{"compound": "monoclinic sodium iron double tungstate", "space_group": "P2/c", "method": "r2SCAN+U", "electron effective mass m_e* along the b direction [m_e]": 30, "m_e* along c [m_e]": 35}
{"compound": "BaMnSnS4", "space_group": "Fdd2", "method": "r2SCAN+rVV10", "electron band mass [m_e]": 4.60}
{"compound": "monoclinic BaUTiO6", "space_group": "P21/c", "method": "r2SCAN meta-GGA", "elastic stiffness constant C46 [GPa]": -2.9}
{"compound": "GdAl2Si2", "space_group": "P-3m1", "system": "155Gd Mössbauer spectrum", "method": "r2SCAN meta-GGA", "isomer shift δ at the Gd site referred to a source embedded in SmPd3 [mm/s]": 0.57, "Gd quadrupole interaction eQV_zz [mm/s]": -0.57, "V_zz at the Gd nucleus [×10²¹ V/m²]": -1.30, "asymmetry parameter of the electric field gradient at Gd": 0.00}
{"compound": "monoclinic Hf2Zr3Ni2", "space_group": "C2/m", "method": "r2SCAN meta-GGA", "V_zz at the Hf nucleus [×10²¹ V/m²]": -4.96, "asymmetry parameter of the electric field gradient at Hf": 0.90, "Hf quadrupolar coupling magnitude [MHz]": 405, "position of the highest-frequency peak in the hafnium NQR spectrum [MHz]": 79.2, "V_zz at the Ni nucleus [×10²¹ V/m²]": 5.76, "asymmetry parameter of the electric field gradient at Ni": 0.48}
{"compound": "rhombohedral Sn2AsTe", "space_group": "R-3m", "method": "r2SCAN+rVV10", "As 4p-band center vs. E_F (occupied states) [eV]": -3.21, "n(Te 5s) per atom summed over filled states": 1.8, "Te 5s-band center vs. E_F (occupied states) [eV]": -11.44, "n(Te 5p) per atom summed over filled states": 4.2, "Te 5p-band center vs. E_F (occupied states) [eV]": -3.03}
{"compound": "tetragonal Sc3ZnIn2", "space_group": "P4/mmm", "method": "r2SCAN meta-GGA", "largest local spin moment inside an integration sphere [Bohr magnetons]": 0.35}
{"compound": "rhombohedral CaHf(SO4)3", "space_group": "R3c", "method": "r2SCAN meta-GGA", "cell volume per atom [Å³ per atom]": 16.0}
{"compound": "SrZnSnF6", "space_group": "P312", "method": "r2SCAN with spin–orbit coupling", "E_g (r2SCAN+SOC) [eV]": 3.79}
{"compound": "monoclinic K3PO3S", "space_group": "P21/m", "method": "r2SCAN meta-GGA", "closest P–O contact distance [Å]": 1.53, "closest P–S contact distance [Å]": 2.10, "closest K–O contact distance [Å]": 2.59}
{"compound": "tetragonal Zn2GaSn", "space_group": "I-42d", "method": "r2SCAN meta-GGA", "unscreened plasma energy of the conduction electrons [eV]": 6.39, "lowest bare plasma energy over all polarisations [eV]": 3.00, "lowest plasmon energy [eV]": 13.14, "opaque-surface solar absorptance α_sol [%]": 28, "T_lum (film thickness 10 nm) [%]": 10, "hyperbolic window width [eV]": 0.47}
{"compound": "hexagonal Hf6FeBi2", "space_group": "P-62m", "method": "r2SCAN meta-GGA", "V_zz at the Fe nucleus [×10²¹ V/m²]": 3.55, "asymmetry parameter of the electric field gradient at Fe": 0.26, "V_zz at the Bi nucleus [×10²¹ V/m²]": -3.77, "asymmetry parameter of the electric field gradient at Bi": 0.26, "Bi quadrupolar coupling magnitude [MHz]": 38.4, "position of the highest-frequency peak in the bismuth NQR spectrum [MHz]": 6.37}
{"compound": "orthorhombic RbK2AuO2", "space_group": "Pnnm", "method": "HSE06 hybrid DFT", "theoretical band gap [eV]": 3.19}
{"compound": "tetragonal ZnInGaTe4", "space_group": "I-4", "method": "r2SCAN+rVV10", "elastic stiffness constant C11 [GPa]": 53.0, "elastic stiffness constant C12 [GPa]": 31.1, "elastic stiffness constant C13 [GPa]": 24.6, "elastic stiffness constant C33 [GPa]": 50.0, "elastic stiffness constant C44 [GPa]": 24.9, "elastic stiffness constant C66 [GPa]": 32.1}
{"compound": "monoclinic Ho2NiB4O10", "space_group": "P21/c", "method": "r2SCAN+U", "Curie–Weiss temperature excluding 4f moments [K]": 0.57}
{"compound": "monoclinic VNi4Ga", "space_group": "C2/m", "method": "r2SCAN meta-GGA", "remark": "metallic, and in good metals electrons carry most of the heat", "B/G": 2.67, "longitudinal sound velocity [km/s]": 6.00, "transverse speed of sound [km/s]": 3.00, "mean sound speed [km/s]": 3.37, "Debye temperature (Θ_D) [K]": 447, "minimum lattice thermal conductivity κ_min [W m-1 K-1]": 1.3}
{"compound": "Rb2HPO4·2H2O", "space_group": "P21/c", "method": "r2SCAN meta-GGA", "elastic stiffness constant C46 [GPa]": -1.5}
{"compound": "monoclinic Ta11Al4", "space_group": "P2/m", "method": "r2SCAN meta-GGA", "mean Ta Bader volume [Å3]": 18.4, "mean Al Bader volume [Å3]": 14.3}
{"compound": "trigonal GdYCu2O4", "space_group": "P-3m1", "method": "r2SCAN meta-GGA", "largest local spin moment inside an integration sphere [Bohr magnetons]": 6.85}
{"compound": "Co2SbTe2", "space_group": "P63/mmc", "method": "r2SCAN+rVV10", "ε_2 at 0.5 eV excluding the intraband (Drude) term": 33, "ε_2 at 0.75 eV excluding the intraband (Drude) term": 44, "ε_2 at 1 eV excluding the intraband (Drude) term": 40, "ε_2 at 1.25 eV excluding the intraband (Drude) term": 26, "ε_2 at 1.5 eV excluding the intraband (Drude) term": 20, "ε_2 at 2 eV excluding the intraband (Drude) term": 14}
{"compound": "TaNi6Ga", "space_group": "P-6m2", "method": "r2SCAN meta-GGA", "n(Ta 5d) per atom summed over filled states": 4.1, "Ta 5d-band center vs. E_F (occupied states) [eV]": -3.50, "n(Ni 3d) per atom summed over filled states": 8.8, "Ni 3d-band center vs. E_F (occupied states) [eV]": -2.12, "n(Ga 4s) per atom summed over filled states": 1.2, "Ga 4s-band center vs. E_F (occupied states) [eV]": -7.90}
{"compound": "BaLa7Mn8O24", "space_group": "Pm-3m", "method": "r2SCAN+U", "μ_0M_s [T]": 0.76, "spin polarization P at the Fermi energy [%]": 100}
{"compound": "hexagonal Zr6CuIn2", "space_group": "P-62m", "method": "r2SCAN meta-GGA", "Zr 4d partial density of states at the Fermi level per eV per Zr atom": 1.22, "Cu 3d partial density of states at the Fermi level per eV per Cu atom": 0.16, "In 5s partial density of states at the Fermi level per eV per In atom": 0.022, "In 5p partial density of states at the Fermi level per eV per In atom": 0.37}
{"compound": "InZrI6", "space_group": "C2", "method": "HSE06 hybrid DFT", "theoretical band gap [eV]": 0.39}